DFT results

| Formula | Symmetry | System | Functional | Remark | Result |
|---|---|---|---|---|---|
| W<sub>7</sub>Te<sub>2</sub>S<sub>12</sub> | Cm | - | HSE | - | calculated bandgap 1.52 eV |
| Sc27GeN25 | P4mm | - | r²SCAN | - | atomic volume 12.0 Å³/atom |
| (101)-oriented marcasite-type ruthenium dinitride surface | - | - | RPBE | - | O adsorption energy (RPBE) 1.51 eV; *CO adsorption energy ΔE from RPBE -1.40 eV; ΔE_O* − ΔE_CO* from RPBE 2.90 eV |
| (10-11)-oriented TiBeSi surface | P6<sub>3</sub>/mmc | - | r²SCAN | - | vacuum work function 3.89 eV |
| La<sub>2</sub>BeB<sub>7</sub> | Pnma | - | r2SCAN+rVV10 | - | G-modulus 131 GPa; tensile modulus 303 GPa |
| Ho<sub>2</sub>ScHfB<sub>8</sub> | P6/mmm | - | GGA-PBEsol | - | G-modulus 198 GPa; tensile modulus 448 GPa |
| CdRe2O8 | Pa-3 | - | HSE | - | net magnetization 0.00 μB/atom |
| CoGeTeO<sub>6</sub> | P4<sub>2</sub>nm | neutral missing O atom | r2SCAN+U | - | net magnetic moment of the vacancy supercell relative to the pristine supercell 0.00 Bohr magnetons |
| (130)-oriented Be<sub>2</sub>BPN<sub>4</sub> surface | P2<sub>1</sub>/c | - | r²SCAN | - | specific surface energy 1.50 J/m² |
| potassium hexafluorovanadate(V) | Ia-3 | - | r²SCAN | - | net magnetization 0.00 μB/atom |
| LaRuOsSi2 | P4/nmm | (102) surface | r²SCAN | perhaps lowered by a distortion | specific surface energy 1.57 J/m² |
| TaSe2 | C2/m | - | r2SCAN+D4 | - | G-modulus 27 GPa; tensile modulus 66 GPa |